Simulation summary

At the transition-state theory on rev-vdW-DF2//r2SCAN+rVV10 level, the reaction HfCp(OMe)3 → Hf(C5H5)(OMe)2* + OMe* (HfCp(OMe)3 = (cyclopentadienyl)trimethoxohafnium) at a full inhibitor layer of aniline (bound by aniline → C6H6N* + ½ H2; 5.4 per nm²), less one molecule per cell, on clean Cu(111) surface (supercell area 1.48 nm², p<sub>gas</sub> = 10 Pa) (remark: not checked against measurements; a structure isn't fully relaxed; from a constrained structure, not a true saddle; the final products' energy is unknown; with estimated vibrations) shows a lg(r<sub>net</sub> / s⁻¹) per site, competing pathways excluded, T = 150 °C of -31.3, a lg(r<sub>net</sub> / s⁻¹) per site, competing pathways excluded, T = 250 °C of -26.1 and a lg(r<sub>net</sub> / s⁻¹) per site, competing pathways excluded, T = 350 °C of -22.5. According to transition-state theory on optB88-vdW//r2SCAN+rVV10, the reaction Ru(EtCp)2 → C14H17Ru* + H* (by C-H scission, on the surface's metal atoms; Ru(EtCp)2 = bis(ethylcyclopentadienyl)ruthenium) at a full inhibitor layer of pentanenitrile (bound by BuCN → C5H8N* + ½ H2; 2.8 per nm²), less one molecule per cell, on clean (100)-oriented TiN surface (supercell area 1.78 nm², p<sub>gas</sub> = 10 Pa) (remark: not checked against measurements; assumes that the H is carried off; its electronic state is in doubt; no saddle was found; other bonds change too; the products lie above the transition state; with estimated vibrations) has a lg(r<sub>net</sub> / s⁻¹) per site, competing pathways excluded, T = 150 °C of -3.5, a lg(r<sub>net</sub> / s⁻¹) per site, competing pathways excluded, T = 250 °C of -0.4 and a lg(r<sub>net</sub> / s⁻¹) per site, competing pathways excluded, T = 350 °C of 0.0. According to transition-state theory on HSE06-D3(BJ)//r2SCAN+rVV10, the reaction WCl4* + H2 → WHCl3* + HCl on Cu<sub>2</sub>O(100) with 5.6 bridging OH/nm² standing in for copper's native oxide, carrying the product of the reaction O-H* + WCl<sub>5</sub> → O-WCl<sub>4</sub>* + HCl (supercell area 1.43 nm², p<sub>gas</sub> = 10 Pa) (remark: not checked against measurements) has a lg(r<sub>net</sub> / s⁻¹) per site, competing pathways excluded, T = 150 °C of -11.2, a lg(r<sub>net</sub> / s⁻¹) per site, competing pathways excluded, T = 250 °C of -8.3, a lg(r<sub>net</sub> / s⁻¹) per site, competing pathways excluded, T = 350 °C of -6.4 and a lg(r<sub>net</sub> / s⁻¹) per site, competing pathways excluded, T = 450 °C of -4.9. At the transition-state theory on ωB97M-V//r2SCAN+rVV10 level, the reaction [C2H3O2]* + MoO2(acac)2 → acac* + [C2H3O2]MoO2(acac)* (MoO2(acac)2 = bis(acetylacetonato)dioxomolybdenum) at a full inhibitor layer of acetic acid (bound by AcOH + OH* → C2H3O2* + H2O; 5.4 per nm²), less one molecule per cell, on amorphous Al2O3 with 7.2 OH per nm² (1.11 nm² cell, gas at 10 Pa) (remark: not checked against measurements; from a constrained structure, not a true saddle; one patch of a glass that a learned potential made; the product can fall back, so it assumes a further step that takes 1 s; the reference layer relaxed to a lower form; the slab has a lower form; with estimated vibrations) shows a lg(r<sub>net</sub> / s⁻¹) per site, competing pathways excluded, T = 150 °C of -22.1, a lg(r<sub>net</sub> / s⁻¹) per site, competing pathways excluded, T = 250 °C of -20.7 and a lg(r<sub>net</sub> / s⁻¹) per site, competing pathways excluded, T = 350 °C of -20.2. According to transition-state theory on optB88-vdW//r2SCAN+rVV10, the reaction C4H10O3P* + H2O → BuPO3H2 + OH* at a full inhibitor layer of butylphosphonic acid (bound by BuPO3H2 + OH* → PC4H10O3* + H2O; 3.4 per nm²) on a-MoO<sub>3</sub> surface (4.1 OH nm⁻²) representing the native oxide of molybdenum (supercell area 1.46 nm², p<sub>gas</sub> = 10 Pa) (remark: r2SCAN+rVV10 missed its lab check on layers' densities and losses; from a constrained structure, not a true saddle; one patch of a glass that a learned potential made; with estimated vibrations) has a lg(r<sub>net</sub> / s⁻¹) per site, competing pathways excluded, T = 150 °C of -8.0, a lg(r<sub>net</sub> / s⁻¹) per site, competing pathways excluded, T = 250 °C of -5.8, a lg(r<sub>net</sub> / s⁻¹) per site, competing pathways excluded, T = 350 °C of -4.4 and a lg(r<sub>net</sub> / s⁻¹) per site, competing pathways excluded, T = 450 °C of -3.3. At the transition-state theory on r2SCAN+rVV10 level, the reaction MoO2(acac)* + H2 → (MoO2(acac)·H2)* (with its H-H bond parted) on hydroxylated monoclinic ZrO2(-111), with 4.5 bridging OH per nm², carrying the product of O-H* + MoO2(acac)2 → O-MoO2(acac)* + Hacac (supercell area 1.33 nm², p<sub>gas</sub> = 10 Pa) (remark: not checked against measurements; a lower path may exist; its electronic state is in doubt; the product can fall back, so it assumes a further step that takes 1 s; with estimated vibrations) shows a lg(r<sub>net</sub> / s⁻¹) per site, competing pathways excluded, T = 150 °C of -17.7, a lg(r<sub>net</sub> / s⁻¹) per site, competing pathways excluded, T = 250 °C of -13.8, a lg(r<sub>net</sub> / s⁻¹) per site, competing pathways excluded, T = 350 °C of -12.4 and a lg(r<sub>net</sub> / s⁻¹) per site, competing pathways excluded, T = 450 °C of -12.2. According to transition-state theory on rev-vdW-DF2//r2SCAN+rVV10, the reaction N-H* + Mo(PhEt)2 → N-Mo(PhEt)(PhEt·H)* (Mo(PhEt)2 = bis(ethylbenzene)molybdenum) on a-Si<sub>3</sub>N<sub>4</sub> with 4.3 F/nm² and 4.3 NH/nm² (supercell area 1.16 nm², p<sub>gas</sub> = 10 Pa) (remark: this method missed its lab check on sticking probabilities; a lower path may exist; a structure isn't fully relaxed; crowded by its periodic images; its edge-sharing tetrahedra may be unusually reactive; one patch of a glass that a learned potential made; the product can fall back, so it assumes a further step that takes 1 s; the slab has a lower form; with estimated vibrations) has a lg(r<sub>net</sub> / s⁻¹) per site, competing pathways excluded, T = 150 °C of -20.7, a lg(r<sub>net</sub> / s⁻¹) per site, competing pathways excluded, T = 250 °C of -19.8, a lg(r<sub>net</sub> / s⁻¹) per site, competing pathways excluded, T = 350 °C of -19.2 and a lg(r<sub>net</sub> / s⁻¹) per site, competing pathways excluded, T = 450 °C of -18.7. At the transition-state theory on rev-vdW-DF2//r2SCAN+rVV10 level, the reaction C5H7O2* + H2O → Hacac + OH* at a full inhibitor layer of acetylacetone (enol) (bound by Hacac + OH* → C5H7O2* + H2O; 2.5 per nm²) on disordered RuO<sub>2</sub> adlayer on Ru(0001) with surface OH coverage of 3.8 per nm² (model of native RuOx on Ru) (supercell area 1.57 nm², p<sub>gas</sub> = 10 Pa) (remark: r2SCAN+rVV10 missed its lab check on layers' densities and losses; a higher saddle may lie on the way; a structure isn't fully relaxed; an unconfirmed saddle; its electronic state is in doubt; one patch of a glass that a learned potential made; the loss may only thin the layer; the saddle covers only an earlier part of the step) shows a lg(r<sub>net</sub> / s⁻¹) per site, competing pathways excluded, T = 150 °C of -1.7, a lg(r<sub>net</sub> / s⁻¹) per site, competing pathways excluded, T = 250 °C of -1.2, a lg(r<sub>net</sub> / s⁻¹) per site, competing pathways excluded, T = 350 °C of -0.8 and a lg(r<sub>net</sub> / s⁻¹) per site, competing pathways excluded, T = 450 °C of -0.5. At the transition-state theory on r2SCAN+rVV10 level, the reaction Hf(NMe2)4 → C8H23HfN4* + H* (by C-H scission; Hf(NMe2)4 = tetrakis(dimethylamido)hafnium) at a full inhibitor layer of 1-hexene (bound by BuCHCH2 → C6H11* + ½ H2; 4.4 per nm²) on clean Ru(0001) surface (supercell area 1.57 nm², p<sub>gas</sub> = 10 Pa) (remark: not checked against measurements; assumes that the H is carried off; the inhibitors move aside, over an unknown barrier; with estimated vibrations) shows a lg(r<sub>net</sub> / s⁻¹) per site, competing pathways excluded, T = 150 °C of -25.3, a lg(r<sub>net</sub> / s⁻¹) per site, competing pathways excluded, T = 250 °C of -21.8 and a lg(r<sub>net</sub> / s⁻¹) per site, competing pathways excluded, T = 350 °C of -19.3. At the transition-state theory on rev-vdW-DF2//r2SCAN+rVV10 level, the reaction Hf(NO3)4 → HfN2O7* + NO2* + NO3* (in which further bonds part too) on bare TaN(100) (cubic, distorted) (supercell area 1.54 nm², p<sub>gas</sub> = 10 Pa) (remark: this method missed its lab check on sticking probabilities; a lower, reacted state exists; a structure isn't fully relaxed; an upper limit; its electronic state is in doubt; no saddle was found; other bonds change too; the ideal slab's distortion is peculiar to this cell) shows a lg(r<sub>net</sub> / s⁻¹) per site, competing pathways excluded, T = 150 °C of 4.1, a lg(r<sub>net</sub> / s⁻¹) per site, competing pathways excluded, T = 250 °C of 4.0, a lg(r<sub>net</sub> / s⁻¹) per site, competing pathways excluded, T = 350 °C of 4.0 and a lg(r<sub>net</sub> / s⁻¹) per site, competing pathways excluded, T = 450 °C of 4.0. According to transition-state theory on r2SCAN+rVV10, the reaction N-H* + HfCl4 → N-HfCl3* + HCl at a full inhibitor layer of butanethiol (bound by BuSH + NH2* → C4H9S* + NH3; 3.4 per nm²), less one molecule per cell, on Si(100)-(2×1), with one NH2 and one H on each dimer, and every NH2 on the same side of the row (1.18 nm² cell, gas at 10 Pa) (remark: not checked against measurements; from a constrained structure, not a true saddle; with estimated vibrations) has a lg(r<sub>net</sub> / s⁻¹) per site, competing pathways excluded, T = 150 °C of -4.2, a lg(r<sub>net</sub> / s⁻¹) per site, competing pathways excluded, T = 250 °C of -1.4 and a lg(r<sub>net</sub> / s⁻¹) per site, competing pathways excluded, T = 350 °C of -1.1. At the transition-state theory on optB88-vdW//r2SCAN+rVV10 level, the reaction [C4H7O]* + Hf(NMe2)4 → NMe2* + [C4H7O]Hf(NMe2)3* (Hf(NMe2)4 = tetrakis(dimethylamido)hafnium) at a full inhibitor layer of butanal (bound by butanal → C4H7O* + H*; 3.8 per nm²) on clean C54-TiSi<sub>2</sub>(001) (supercell area 1.57 nm², p<sub>gas</sub> = 10 Pa) (remark: not checked against measurements; from a constrained structure, not a true saddle; other bonds change too; the product can fall back, so it assumes a further step that takes 1 s; the slab has a lower form; with estimated vibrations) shows a lg(r<sub>net</sub> / s⁻¹) per site, competing pathways excluded, T = 150 °C of -18.0, a lg(r<sub>net</sub> / s⁻¹) per site, competing pathways excluded, T = 250 °C of -18.5 and a lg(r<sub>net</sub> / s⁻¹) per site, competing pathways excluded, T = 350 °C of -18.9. According to transition-state theory on optB88-vdW//r2SCAN+rVV10, the reaction O-H* + Ru(EtCp)(dmpd) → O-Ru(EtCp)* + Hdmpd (Ru(EtCp)(dmpd) = (2,4-dimethylpentadienyl)(ethylcyclopentadienyl)ruthenium) at a full inhibitor layer of butylphosphonic acid (bound by BuPO3H2 + OH* → PC4H10O3* + H2O; 0.7 per nm²) on methyl-terminated amorphous SiO<sub>2</sub> with residual OH (2.8 Si-CH<sub>3</sub> and 1.4 OH per nm²), a model of SiOCH (supercell area 1.45 nm², p<sub>gas</sub> = 10 Pa) (remark: not checked against measurements; from a constrained structure, not a true saddle; one patch of a glass that a learned potential made; the slab may have a lower form; the top may be a constrained point on the way into the layer; with estimated vibrations) has a lg(r<sub>net</sub> / s⁻¹) per site, competing pathways excluded, T = 150 °C of -13.3, a lg(r<sub>net</sub> / s⁻¹) per site, competing pathways excluded, T = 250 °C of -11.0 and a lg(r<sub>net</sub> / s⁻¹) per site, competing pathways excluded, T = 350 °C of -9.4. According to transition-state theory on optB88-vdW//r2SCAN+rVV10, the reaction O-H* + Ru(EtCp)2 → O-Ru(EtCp)* + EtCpH (Ru(EtCp)2 = bis(ethylcyclopentadienyl)ruthenium) on Si<sub>0.5</sub>Ge<sub>0.5</sub>(100) carrying OH on the Si and H on the Ge of each dimer, alternately on either side of the row (supercell area 1.22 nm², p<sub>gas</sub> = 10 Pa) (remark: r2SCAN+rVV10 missed its lab check on sticking probabilities; an upper limit; one random arrangement of the alloy) has a lg(r<sub>net</sub> / s⁻¹) per site, competing pathways excluded, T = 150 °C of -11.1, a lg(r<sub>net</sub> / s⁻¹) per site, competing pathways excluded, T = 250 °C of -9.3, a lg(r<sub>net</sub> / s⁻¹) per site, competing pathways excluded, T = 350 °C of -8.1 and a lg(r<sub>net</sub> / s⁻¹) per site, competing pathways excluded, T = 450 °C of -7.2. According to transition-state theory on optB88-vdW//r2SCAN+rVV10, the reaction Ru(EtCp)* + H2 → RuH(EtCp)* + H* (with that H on an atom that held the fragment) on amorphous WO3 with 4.1 OH per nm² (a model of tungsten's native oxide), carrying the product of O-H* + Ru(EtCp)(dmpd) → O-Ru(EtCp)* + Hdmpd (1.46 nm² cell, gas at 10 Pa) (remark: not checked against measurements; one patch of a glass that a learned potential made; the adsorbed and transition states count from slightly different forms of the surface; the precursor's own reaction is doubtful; the product can fall back, so it assumes a further step that takes 1 s; the reference surface relaxed to a lower form) has a lg(r<sub>net</sub> / s⁻¹) per site, competing pathways excluded, T = 150 °C of -16.3, a lg(r<sub>net</sub> / s⁻¹) per site, competing pathways excluded, T = 250 °C of -15.2, a lg(r<sub>net</sub> / s⁻¹) per site, competing pathways excluded, T = 350 °C of -14.5 and a lg(r<sub>net</sub> / s⁻¹) per site, competing pathways excluded, T = 450 °C of -13.9. According to transition-state theory on r2SCAN+rVV10, the reaction MoCl5 → MoCl4* + Cl* at a full inhibitor layer of butanethiol (bound by BuSH → C4H9S* + ½ H2; 7.0 per nm²), less one molecule per cell, on bare Rh(111) (0.99 nm² cell, gas at 10 Pa) (remark: not checked against measurements; an inhibitor lifts off the surface, over an unknown barrier; each molecule is taken to wait as the bound ion; from a constrained structure, not a true saddle; includes a rearrangement of the surface; r2SCAN+rVV10's magnetism here may be an artefact; the adsorbed precursor is ionized, so this holds only at about one per cell; the inhibitors move aside, over an unknown barrier; the reference layer relaxed to a lower form; the top may be a constrained point on the way into the layer; with estimated vibrations) has a lg(r<sub>net</sub> / s⁻¹) per site, competing pathways excluded, T = 250 °C of -18.5, a lg(r<sub>net</sub> / s⁻¹) per site, competing pathways excluded, T = 400 °C of -14.5 and a lg(r<sub>net</sub> / s⁻¹) per site, competing pathways excluded, T = 550 °C of -12.0.